Computed values

We ran optB88-vdW//rev-vdW-DF2 on the elementary step CH3CH2OH* → CH3CH2O* + H* on Ir(111) precovered with 1.9 cyclopentadienyl groups per nm² (slab area 1.61 × 10⁻¹⁴ cm² per cell) (remark: the same calculation in rev-vdW-DF2 missed its lab check on clean surfaces' barriers; the layer has a lower arrangement that the search missed) and found that its activation barrier relative to the adsorbed reactant is 0.67 eV and its reverse barrier height, E_b,rev, from products at infinite separation on the surface is 0.63 eV. We ran PBEsol on r2SCAN geometries on vacancy-mediated migration of Ag in vanadium nitride (space group P-6m2, No. 187) (substitutional on the N site, paired with V_N) (remark: the same calculation in r2SCAN missed its lab check; an upper bound) and found that its extrinsic diffusion activation energy (fixed vacancy concentration) is 2.37 eV. We ran PW6B95-D3(BJ)//ωB97X-D3(BJ) on the bimolecular gas-phase exchange InH2(CH3) + BH3 → InH3 + BH2CH3 (remark: not checked against measurements) and found that its 298 K reaction enthalpy is -36.9 kJ/mol. When an In atom (neighbours O at 2.10, 2.10 and 2.12 Å; H at 1.87 and 1.89 Å; nearest metal In at 3.15 Å; 1.7 Å from the defect) at an O vacancy holding two H (charge 0; as two H on metals; the missing O was bonded to 4 In; nearest metals In at 1.7 Å, In at 2.4 Å, In at 2.4 Å, In at 2.8 Å and Zn at 3.7 Å) in amorphous In-Zn mixed oxide with a molar In-to-Zn ratio of 2:1 is calculated with LAK on r2SCAN geometries (remark: such values missed their lab check, which had only other elements; a learned potential made the glass; includes a lasting rearrangement of the glass), the indium-115 quadrupolar coupling C_Q is -110 MHz and the η_Q is 0.59. We ran HSE06-D3(BJ)//r2SCAN+rVV10 with a CCSD(T) cluster correction on the reaction SiH3* → SiH2* + H* (decomposition of an adsorbed fragment; the group's H moves to a surface C atom that is two bonds from its site) at two neighbouring top atoms (C-SiH3 and bare C) on otherwise H-terminated diamond(111) (simulation box cross-sectional area: 0.88 nm2) (remark: not checked against measurements) and found that its ΔE_rxn is -0.51 eV. We ran ωB97X-D3(BJ) (ωB97X-V for some structures) on the bimolecular gas-phase exchange ReCl5 + BH3 → ReHCl4 + BH2Cl and found that its TS entropy for step 1 of 2 at 298 K and 1 bar relative to the separated reactants, triplet path is -115.1 J/(mol K) and its zero-point energy contribution to the TS enthalpy, step 1 of 2, triplet path, relative to isolated reactants is 6.5 kJ/mol. We ran RPBE on a C dangling bond (backed by three Si) near the interface of SiO2 on the polar faces of 4H-SiC (model 3) (0.7 Å into the 4H-SiC from interface 2, the C face, (000-1), of 4H-SiC against SiO2, total charge 0, reaction: C• + H2 → C-H + H) (remark: one path at one site in one model; the same calculation in HSE06 missed its lab check) and found that its E_a,rev is 0.07 eV and its reaction energy, ΔE is 0.22 eV. When hydrolysis of the Si–N bond in the silicon nitride cluster model Si(NH2)2(OH)-NHSiH3 by water in aqueous solution (model with 2 extra explicit waters, reacting associatively in pure water) is calculated with DLPNO-CCSD(T)/CBS//B3LYP-D4 plus ωB97M-V/SMD solvation (remark: this method missed its lab check; ωB97M-V's Si-N barriers are far below those from measured etch rates), the ΔG‡(25 °C, largest rise from reactants or any earlier minimum) is 74.3 kJ/mol and the per-bond log10 TST rate (rate in s⁻¹) in water alone at T = 25 °C is -0.2. We ran PBE0-D3(BJ)//ωB97X-D3(BJ) on the gas-phase dissociation MgCp(iPr) → Mg(iPr) + Cp (remark: not checked against measurements) and found that its bond strength (BDE, 0 K) is 3.41 eV. We ran r2SCAN+rVV10 on zinc and titanium co-doped AlN, hexagonal BN-like polymorph with planarity enforced, 8.33% and 8.33% of cation sites respectively (-3% biaxial strain relative to the wurtzite phase's (0001) plane, one Al40Zn4Ti4N48 SQS cell) and found that its N effective coordination number is 3.2 and its mean bond length around N is 1.776 Å. When SiF3-NHSiH3 + H3O⁺ (aq), TS3 of acid hydrolysis of Si-N, silicon nitride cluster model (2 further explicit waters, etchant at 1 mol/L, associative path; at this point: Si-O forms) is calculated with ωB97M-V/SMD//B3LYP-D4, the Wiberg bond order (WBO) of the silicon–nitrogen bond to the leaving group is 0.52, the IAO-derived charge of the silicon center is 2.03 e, the IAO atomic charge on the departing N atom is -0.94 e and the Si-O Wiberg bond order (forming bond) is 0.04. We ran LDA on phosphorus-substituted GaN in the wurtzite structure at an anion-site concentration of 8.33% (Ga48P4N44 supercell, cell shape and volume relaxed to zero stress) (remark: the same calculation in r2SCAN+rVV10 missed its lab check) and found that its optical dielectric constant normal to the c-axis is 6.19 and its ε_∞,∥ is 6.52. We ran r2SCAN+rVV10 on the band of the antisymmetric Si-N stretch of NH2 bonded to two Si (one mode per cell) at the reacting site after the step N-H* + MoCl5 → N-MoCl4* + HCl on β-Si3N4(0001) with 6.0 NH2/nm² and 6.0 NH/nm² (computational cell 1.5 nm² in area) (remark: other bonds also changed, which the equation doesn't show; the product may have lower forms) and found that its average length of the bonds undergoing the stretching vibration is 1.835 Å and its Cartesian spring constant between the bonded atoms along the internuclear axis is 9.1 eV/Å². When the aqueous cleavage of the Hf-O bond of Hf(OH)3-OAl(OH)2(H2O) (a cluster model of doped or mixed HfO2) by H3PO4 (3 further explicit waters, etchant at 1 mol/L, a path on which the metal first binds the new group) is calculated with r2SCAN-D4/SMD//B3LYP-D4 (remark: this method missed its lab check; the metal has fewer neighbors than in many solids, so may react far more easily than its film; the metal may hold too few waters; ωB97M-V's barriers on metals are below measured ones; forms with a further bridge, which can be much lower, were left out), the ΔG‡(25 °C, largest rise from reactants or any earlier minimum) is 34.4 kJ/mol and the decadic logarithm of the Eyring–Polanyi rate per bond in s⁻¹ at 25 °C with etchant at 1 mol dm⁻³ is 6.8. When the gas-phase ion-pair formation e⁻ + Zr(NMe2)3(OSiH3) → Zr(NMe2)2(OSiH3)⁺ + NMe2⁻ + e⁻ is calculated with r2SCAN-D4//ωB97X-D3(BJ) (remark: not checked against measurements), the thermodynamic threshold (T = 0 K) is 8.74 eV. We ran HSE06 at r2SCAN's lattice on the B-Be pair (B(Ga)–Be(i)) in wurtzite gallium nitride (defect charge 0, near-Cs geometry, strictly C1) and found that its shortest B–N bond length at the defect is 1.431 Å and its average distance between the defect Be atom and 2 neighboring N atoms is 1.650 Å.